When the Ag(100) surface carrying 3.0 adsorbed bromine atoms per nm², with no termination before adsorption (simulation cell with a 1.33 nm² cross-section parallel to the surface) is calculated with r2SCAN+rVV10 (remark: this method missed its lab check on level shifts), the work function is 5.02 eV and the change in work function from the unmodified surface is 0.75 eV.

When the Zn_{Hf} defect in hafnium mononitride (space group Fm-3m, #225) is calculated with RPBE on r2SCAN geometries (remark: not checked against measurements), the solution energy (against bulk Zn and bulk Hf) is 3.11 eV.

We ran DFT-r2SCAN on the Ge_{Al}-O_{N} complex in wurtzite aluminium nitride (space group P6_3mc, #186) (ground-state configuration in each charge state) (remark: the pair may not be bound; not checked against measurements) and found that its lowest principal value of the elastic dipole (positive if it expands the crystal) (charge +2, Fermi level at the valence band top) is -5.3 eV, its middle principal value of the elastic dipole (positive if it expands the crystal) (charge +2, Fermi level at the valence band top) is -5.3 eV and its highest principal value of the elastic dipole (positive if it expands the crystal) (charge +2, Fermi level at the valence band top) is 13.5 eV.

When the gas-phase reaction Ga(CH2SiMe3)Cl2 → GaCl2 + CH2SiMe3 is calculated with ωB97M-V//PBE0-D3(BJ) (remark: not checked against measurements), the bond dissociation enthalpy at 298 K is 322.3 kJ/mol, the Gibbs energy of reaction at 298 K and 1 bar is 267 kJ/mol, the Gibbs energy of reaction at 500 K and 1 bar is 226 kJ/mol and the Gibbs energy of reaction at 700 K and 1 bar is 187 kJ/mol.

We ran optB88-vdW//r2SCAN+rVV10 on the reaction O-H* + Ta(NMe2)5 → O-Ta(NMe2)4* + HNMe2 (Ta(NMe2)5 = pentakis(dimethylamido)tantalum) on amorphous SiO2 surface bearing 4.1 OH groups per nm² (cell footprint 1.45 nm²) (remark: not checked against measurements; one patch of a glass that a learned potential made; the slab has a lower form) and found that its reaction energy (from the separated reactants to the adsorbed products) is -2.10 eV, its reaction energy (from the separated reactants to the separated products) is -1.75 eV and its desorption energy of the gaseous product is 0.35 eV.

When monoclinic β-Ga2O3 (C2/m) with 4.17% of the Ga atoms replaced by Ti (1.6×10²¹ cm⁻³) (periodic supercell, dopant charge state q = 0, site next to 6 O, undoped r2SCAN cell parameters, site point group m, SOC not included) is calculated with LAK on r2SCAN geometries (remark: not checked against measurements; the band is ill-defined, so it's taken as rigid; dopant states pin the Fermi level, so the carrier count is an estimate), the Fermi level above the conduction band edge is 0.131 eV.

We ran r2SCAN-D4//ωB97X-D3(BJ) on the gas-phase ion-pair formation e⁻ + SbH2(OMe) → SbH(OMe)⁺ + H⁻ + e⁻ (remark: not checked against measurements) and found that its thermochemical threshold energy at 0 K is 9.75 eV.

We ran r2SCAN+rVV10 on Hf0.5Zr0.5O2:Ca (Pca2₁, 6.25% cation-site substitution, 3.12% of O sites vacant for charge balance) ((111) film, in-plane biaxial strain 0%, a single quasi-random Hf15Zr15Ca2O62 configuration) and found that its volume per cation site is 33.85 Å³, its mean polar displacement of the anions from their fluorite sites is 0.264 Å and its mean in-plane stress (positive if tensile) is 0.1 GPa.